B2GP-PLYP-D3(BJ)//ωB97X-D3(BJ) gives ion-pair production in the gas phase (e + GaCl(OH₂) → H₂O⁺ + GaCl⁻ + e) (remark: not checked against measurements) a thermochemical threshold Eth(0 K) of 12.60 eV. PBE0-D3(BJ)//ωB97X-D3(BJ) gives the gas-phase dissociative electron attachment e⁻ + Mg(NH2)(OtBu) → Mg(NH2) + OtBu⁻ (remark: not checked against measurements) a thermochemical threshold Eth(0 K) of 2.26 eV. r2SCAN-D4//ωB97X-D3(BJ) predicts that the gas-phase dissociative electron attachment e⁻ + TaMe2 → TaMe + CH3⁻ (remark: not checked against measurements) has a thermochemical threshold Eth(0 K) of 3.36 eV. PBE0-D3(BJ)//ωB97X-D3(BJ) gives the gas-phase ion-pair formation e⁻ + Rh(EtCp)(C2H4) → Rh(C2H4)⁺ + EtCp⁻ + e⁻ (remark: not checked against measurements) a thermochemical threshold Eth(0 K) of 8.64 eV. r2SCAN-D4//ωB97X-D3(BJ) gives dissociative electron ionisation of isolated Mo(C₂H₄)(CO)₂ (products: Mo(C₂H₄)(CO), CO⁺, 2 e⁻) (remark: not checked against measurements; a ground state's spin is unsure) a thermochemical threshold Eth(0 K) of 16.13 eV. PBE0-D3(BJ)//ωB97X-D3(BJ) predicts that the gas-phase ion-pair formation e⁻ + CH2SiMe3 → SiMe3⁺ + CH2⁻ + e⁻ (parent molecule: trimethylsilylmethyl radical) (remark: not checked against measurements) has a thermochemical threshold Eth(0 K) of 9.94 eV. ωB97M-V//ωB97X-D3(BJ) predicts that TiF(g) + e⁻ → Ti⁻(g) + F(g) (remark: not checked against measurements) has a thermochemical threshold Eth(0 K) of 5.68 eV. CCSD(T)//ωB97X-D3(BJ) gives the gas-phase dissociative electron attachment e⁻ + AlCl(SMe) → AlCl⁻ + SMe (remark: not checked against measurements) a thermochemical threshold Eth(0 K) of 1.62 eV.